{"compound": "orthorhombic Ca₆IrAg₅", "space_group": "Cmmm, orthorhombic", "method": "hybrid DFT (HSE06)", "mean density of states in a window of roughly ±0.4 eV centred on EF [states/eV per atom]": 0.471}
{"compound": "orthorhombic Sr₃Pd", "space_group": "Cmcm, orthorhombic", "system": "neutral O interstitial (Oᵢ), 24-atom cell", "method": "DFT (r2SCAN)", "maximum host-atom displacement Δr_max [Å]": 0.499}
{"compound": "orthorhombic CuSiO₃", "space_group": "Pmma, orthorhombic", "system": "Se incorporated on the O sublattice (Se_O) (2-fold site), 1 in 18", "method": "r²SCAN+rVV10", "remark": "not the ground state", "ΔE_sub [eV]": 4.31}
{"compound": "hexagonal NbRuGe", "space_group": "P-6m2, hexagonal", "system": "(11-20) surface plane, 10.6 Å film", "method": "MGGAC", "vacuum work function [eV]": 4.55}
{"compound": "cubic Gd₃Cu₃Sb₄", "space_group": "I-43d, cubic", "system": "neutral Cu-site vacancy (V_Cu), 40-atom cell", "method": "r²SCAN50", "remark": "doubtful: the k-mesh, or the interpolation on it, may be too coarse", "net spin magnetic moment per cell [Bohr magnetons]": 85}
{"compound": "PtAuAg10", "space_group": "Cm", "method": "PET-OMAD-S (machine-learned potential)", "bulk elastic modulus [GPa]": 129}
{"compound": "monoclinic Pd₂AsTe", "space_group": "P2₁/c, monoclinic", "system": "(010) surface plane, 9.7 Å film", "method": "DFT (PBEsol)", "mean density of states in a window of roughly ±0.2 eV centred on EF [states/eV per atom]": 0.568}
{"compound": "K₂CuCoH₆", "system": "thin (11-20)-oriented layer, about 11 Å thick (on the ordered crystal's own axes)", "method": "DFT (PBEsol)", "unit-cell parameter a [Å]": 4.645, "cell parameter along the b axis [Å]": 9.614, "height difference Δz between the highest and lowest atoms [Å]": 10.11}
{"compound": "orthorhombic Ca₂SnS₄", "space_group": "Pbam, orthorhombic", "method": "hybrid DFT (HSE06)", "atomic volume [A^3/atom]": 22.8}
{"compound": "SrAg2SbAs", "space_group": "P4/nmm", "system": "(100) surface, 4.6 Å film", "method": "hybrid DFT (HSE06)", "remark": "doubtful", "mean density of states in a window of roughly ±0.2 eV centred on EF [states/eV per atom]": 0.357}
{"compound": "orthorhombic Rb₂PbO₃", "space_group": "Pnma, orthorhombic", "system": "In incorporated on the Pb sublattice (In_Pb), 1 in 4", "method": "r²SCAN+rVV10", "net spin magnetic moment per cell [Bohr magnetons]": 0.998, "maximum spin magnetic moment on a single atom [Bohr magnetons]": 0.806}
{"compound": "VFe2Ni", "space_group": "P4/mmm", "system": "neutral H interstitial, 32-atom cell", "method": "DFT (r2SCAN)", "remark": "doubtful", "mean density of states in a window of roughly ±0.4 eV centred on EF [states/eV per atom]": 0.539, "spin polarisation in the vicinity of the Fermi level [%]": -83.76, "net spin magnetic moment per cell [Bohr magnetons]": 21.56, "maximum spin magnetic moment on a single atom [Bohr magnetons]": 2.427}
{"compound": "MgCd5S6", "space_group": "R3", "system": "neutral Cd interstitial, 24-atom cell", "method": "RS-DDH", "calculated largest gap near EF [eV]": 1.998, "calculated energy separation between the highest filled and lowest empty states [eV]": 1.998}
{"compound": "La4Cu2O", "space_group": "I4/mmm", "system": "(100) surface, 12.3 Å film", "method": "DFT (r2SCAN)", "E_surf [J/m^2]": 0.89}
{"compound": "monoclinic MgAl₂GeO₆", "space_group": "C2/c, monoclinic", "method": "DFT (PBEsol)", "remark": "doubtful", "direction-averaged hole mass mh (harmonic mean) [m0]": 1.502}
{"compound": "ZrTi2Al5", "space_group": "C2/m", "system": "neutral Al vacancy (next to 6 Al, 4 Ti and 2 Zr), 32-atom cell", "method": "HSE12", "mean density of states in a window of roughly ±0.4 eV centred on EF [states/eV per atom]": 0.361}
{"compound": "BiAlF6", "space_group": "R-3", "method": "M06-SX", "calculated largest gap near EF [eV]": 7.606, "calculated energy separation between the highest filled and lowest empty states [eV]": 7.606}
{"compound": "rhombohedral USOCl₂", "space_group": "R3m, rhombohedral", "method": "MACE-MPA-0+D3(BJ) (machine-learned potential)", "atomic volume [A^3/atom]": 24.0}
{"compound": "tetragonal Y₂CoNi₃Ga₄", "space_group": "P-4m2, tetragonal", "system": "neutral Ni-site vacancy (V_Ni) (4-fold site), 30-atom cell", "method": "BEEF-vdW", "mean density of states in a window of roughly ±0.4 eV centred on EF [states/eV per atom]": 0.698}
{"compound": "tetragonal RhAg₈", "space_group": "I4/mmm, tetragonal", "system": "(110) surface plane, 12.0 Å film", "method": "hybrid DFT (HSE06)", "mean density of states in a window of roughly ±0.2 eV centred on EF [states/eV per atom]": 0.296}
{"compound": "Zr2RhNi6", "space_group": "C2/m", "system": "(001) surface, 6.0 Å film", "method": "DFT-LDA", "vacuum work function [eV]": 4.80}
{"compound": "tetragonal Zr₂AgAl₂", "space_group": "P4/mbm, tetragonal", "method": "SevenNet-l3i5 (machine-learned potential)", "remark": "doubtful: it relaxed to a cell whose proportions differ from the given one's by over 8%", "bulk elastic modulus [GPa]": 93}
{"compound": "DyRh2Si2", "space_group": "I4/mmm", "system": "(100) surface, 4.0 Å film", "method": "DFT (PBEsol)", "mean NN distance [Å]": 2.436, "height difference between the highest and lowest nuclei in the film [Å]": 2.246, "minimum interatomic distance [Å]": 2.317}
{"compound": "HfPd2Ag", "space_group": "P4/mmm", "system": "(110) surface, 9.6 Å film", "method": "hybrid DFT (HSE06)", "calculated Eg [eV]": 0.00}
{"compound": "Zr3S2Se4", "space_group": "C2/m", "system": "sheet, 2 layers", "method": "r²SCAN+D3(BJ)", "mean NN distance [Å]": 2.611, "height difference Δz between the highest and lowest atoms [Å]": 9.326, "avg. interlayer spacing [Å]": 6.121}
{"compound": "SrAl2Ge2O8", "space_group": "P-3", "method": "rigid-ion Morse (force field)", "elastic stiffness c44 [GPa]": 30.64, "isotropic Poisson ratio (VRH)": 0.299, "longitudinal acoustic velocity (polycrystalline average) [km/s]": 5.919, "transverse sound velocity vt of the polycrystalline aggregate [km/s]": 3.171, "θD from elastic constants [K]": 433.5}
{"compound": "Pt4CuSe8", "space_group": "R-3m", "method": "DFT (r2SCAN)", "remark": "doubtful: the k-mesh, or the interpolation on it, may be too coarse", "mean density of states in a window of roughly ±0.4 eV centred on EF [states/eV per atom]": 0.255}
{"compound": "hexagonal Cr₄InAlC₂", "space_group": "P-6m2, hexagonal", "method": "hybrid DFT (HSE06)", "calculated Eg [eV]": 0.00}
{"compound": "ilmenite-type ZnTiO₃", "space_group": "R-3, rhombohedral", "system": "(10-11) surface plane, 12.5 Å film", "method": "hybrid DFT (HSE06)", "conduction band minimum below the vacuum level [eV]": 3.07}
{"compound": "ScZrPtPd", "system": "thin (110)-oriented layer, about 9 Å thick, with Ag for the outermost Pd", "method": "N12", "calculated Eg [eV]": 0.00}
{"compound": "Ge₄SSe₂Te", "system": "nanosheet", "method": "DFT (PBEsol)", "ionization potential [eV]": 4.31}
{"compound": "tetragonal Ca₄BiTe₂I", "space_group": "I4/mmm, tetragonal", "system": "(100) surface plane, 15.8 Å film", "method": "DFT (r2SCAN)", "ionization potential [eV]": 4.12}